Computed values

HfTa$_7$Fe$_{10}$Sb$_8$ (R3m, No. 160); r²SCAN; density: 11.47 g cm⁻³; E$_{compound}$ − E$_{competing}$ phases: 125 meV per atom; atomization energy per atom: 5.04 eV atom⁻¹; N(E$_F$): 0.39 per eV per atom
ZrS$_2$ (P$\bar{3}$m1, No. 164); vdW-DF-cx; density: 3.89 g cm⁻³; E$_{compound}$ − E$_{competing}$ phases: -34 meV per atom [experiment: density = 3.82 g/cm³ (pycnometry)]
GeTe (R$\bar{3}$m, No. 166); r²SCAN; density: 5.49 g cm⁻³; atomization energy per atom: 3.14 eV atom⁻¹ [experiment: GeTe (R3m): density = 6.2 g/cm³, cohesive energy = 589 kJ/mol (heats of formation)]
HfMnNi$_4$Ga$_2$ (R$\bar{3}$m, No. 166); r²SCAN; density: 9.80 g cm⁻³; E$_{compound}$ − E$_{competing}$ phases: 62 meV per atom; atomization energy per atom: 4.67 eV atom⁻¹; N(E$_F$): 0.50 per eV per atom
HfZn2As2I2 (P-3m1); r²SCAN; density: 5.85 g cm⁻³; E$_{compound}$ − E$_{competing}$ phases: 135 meV per atom; atomization energy per atom: 3.08 eV atom⁻¹; N(E$_F$): 0.11 per eV per atom
Ga9Al3O17 (R3m); r²SCAN; density: 4.85 g cm⁻³; E$_{compound}$ − E$_{competing}$ phases: 67 meV per atom; atomization energy per atom: 5.21 eV atom⁻¹
BiCuO$_2$ (P2$_1$/m, No. 11); r2SCAN+rVV10; density: 8.03 g cm⁻³; E$_{compound}$ − E$_{competing}$ phases: 62 meV per atom; atomization energy per atom: 4.07 eV atom⁻¹
TaRu$_3$C (Pm$\bar{3}$m, No. 221); revTPSS; density: 12.76 g cm⁻³; N(E$_F$): 0.66 per eV per atom
Sc2Cu3Al5 (Cmc21); GGA-PBEsol; density: 4.42 g cm⁻³; E$_{compound}$ − E$_{competing}$ phases: 17 meV per atom; N(E$_F$): 0.40 per eV per atom
Cs$_2$AuPO$_4$ (Cc, No. 9); r²SCAN; density: 5.01 g cm⁻³; atomization energy per atom: 4.37 eV atom⁻¹
ScNiH6 (R-3m); r²SCAN; density: 3.47 g cm⁻³; E$_{compound}$ − E$_{competing}$ phases: 161 meV per atom; atomization energy per atom: 3.02 eV atom⁻¹; N(E$_F$): 0.20 per eV per atom
Na$_2$NiTiO$_4$ (P2/m, No. 10); r²SCAN; density: 4.33 g cm⁻³; E$_{compound}$ − E$_{competing}$ phases: 17 meV per atom; atomization energy per atom: 5.13 eV atom⁻¹ [experiment: Na2NiTiO4 (NaFeO2 type, R-3m): density = 4.29 g/cm³ (X-ray density)]
Nb$_2$CN (P6$_3$/mmc, No. 194); r²SCAN; density: 7.89 g cm⁻³; E$_{compound}$ − E$_{competing}$ phases: 64 meV per atom; atomization energy per atom: 7.24 eV atom⁻¹; N(E$_F$): 0.29 per eV per atom
MnAl6 (Cmcm); r²SCAN; density: 3.39 g cm⁻³; E$_{compound}$ − E$_{competing}$ phases: 16 meV per atom; atomization energy per atom: 3.66 eV atom⁻¹; N(E$_F$): 0.30 per eV per atom [experiment: density = 3.3065 g/cm³ (single crystal, contains slight Zn, Zn0.03Mn0.96Al6, X-ray density)]
BaCaAl$_8$ (P4/mmm, No. 123); r²SCAN; density: 2.93 g cm⁻³; E$_{compound}$ − E$_{competing}$ phases: 9 meV per atom; atomization energy per atom: 3.53 eV atom⁻¹; N(E$_F$): 0.26 per eV per atom
Mn2TiO6 (P42/mnm); r2SCAN+U; density: 4.85 g cm⁻³
BeP2 (P41212); r²SCAN; density: 2.39 g cm⁻³; atomization energy per atom: 3.90 eV atom⁻¹ [experiment: BeP2 (phase not stated): density = 2.49 g/cm³]
Ga$_4$Al (I4/m, No. 87); r²SCAN; density: 5.86 g cm⁻³; E$_{compound}$ − E$_{competing}$ phases: 135 meV per atom; atomization energy per atom: 2.85 eV atom⁻¹; N(E$_F$): 0.37 per eV per atom
KNa$_2$PO$_4$ (P2$_1$/c, No. 14); r²SCAN; density: 2.70 g cm⁻³; E$_{compound}$ − E$_{competing}$ phases: 2 meV per atom; atomization energy per atom: 4.60 eV atom⁻¹
Fe3Ge2O8 (Pnnm); r2SCAN+U; density: 4.82 g cm⁻³; E$_{compound}$ − E$_{competing}$ phases: 64 meV per atom
perovskite CaSnO$_3$; r²SCAN; density: 5.55 g cm⁻³; E$_{compound}$ − E$_{competing}$ phases: -24 meV per atom; atomization energy per atom: 5.27 eV atom⁻¹ [experiment: density = 5.572 g/cm³ (perovskite type, X-ray cell volume)]
Ti$_2$CuC (P6$_3$/mmc, No. 194); r²SCAN; density: 5.51 g cm⁻³; E$_{compound}$ − E$_{competing}$ phases: 150 meV per atom; atomization energy per atom: 5.68 eV atom⁻¹; N(E$_F$): 0.84 per eV per atom
BaMgBiH (P4/nmm, No. 129); r²SCAN; density: 5.77 g cm⁻³; E$_{compound}$ − E$_{competing}$ phases: 12 meV per atom; atomization energy per atom: 2.88 eV atom⁻¹
δ-TaN (Fm$\bar{3}$m, No. 225); r²SCAN; density: 15.24 g cm⁻³; E$_{compound}$ − E$_{competing}$ phases: 395 meV per atom; atomization energy per atom: 7.30 eV atom⁻¹; N(E$_F$): 0.36 per eV per atom [experiment: density = 15.6 g/cm³ (δ, fcc); TaN (hexagonal, P-62m): cohesive energy = 7.8 eV per atom (atomization enthalpy at 298 K, thermochemical cycle)]
TiIn$_3$ (I4/mmm, No. 139); r²SCAN; density: 7.75 g cm⁻³; E$_{compound}$ − E$_{competing}$ phases: 91 meV per atom; atomization energy per atom: 3.10 eV atom⁻¹; N(E$_F$): 0.45 per eV per atom
Sc$_3$ZrN$_4$ (Pm$\bar{3}$m, No. 221); r²SCAN; density: 5.07 g cm⁻³; E$_{compound}$ − E$_{competing}$ phases: -3 meV per atom; N(E$_F$): 0.13 per eV per atom
TiCo$_6$Be$_2$Ga$_3$ (Immm, No. 71); r²SCAN; density: 7.98 g cm⁻³; E$_{compound}$ − E$_{competing}$ phases: 35 meV per atom; atomization energy per atom: 4.35 eV atom⁻¹; N(E$_F$): 0.27 per eV per atom
InSbOS2 (Pnma); r2SCAN+rVV10; density: 4.87 g cm⁻³; E$_{compound}$ − E$_{competing}$ phases: 118 meV per atom; atomization energy per atom: 3.68 eV atom⁻¹
stannite-type Cu$_2$ZnSiSe$_4$; r²SCAN; density: 5.27 g cm⁻³; E$_{compound}$ − E$_{competing}$ phases: 6 meV per atom; atomization energy per atom: 3.49 eV atom⁻¹ [experiment: Cu2ZnSiSe4 (orthorhombic, Pmn21): density = 5.22 g/cm³ (experimental density)]
Ir$_2$MnSn (Fm$\bar{3}$m, No. 225); r²SCAN; density: 14.90 g cm⁻³; N(E$_F$): 0.282 per eV per atom
orthorhombic perovskite CaVO$_3$; r²SCAN; density: 4.33 g cm⁻³; E$_{compound}$ − E$_{competing}$ phases: -15 meV per atom; atomization energy per atom: 6.08 eV atom⁻¹; N(E$_F$): 0.31 per eV per atom [experiment: density = 4.291 g/cm³ (perovskite type, X-ray cell volume)]
MgNi$_3$O$_7$ (P$\bar{1}$, No. 2); r²SCAN; density: 5.24 g cm⁻³; E$_{compound}$ − E$_{competing}$ phases: 142 meV per atom; atomization energy per atom: 4.39 eV atom⁻¹; N(E$_F$): 0.11 per eV per atom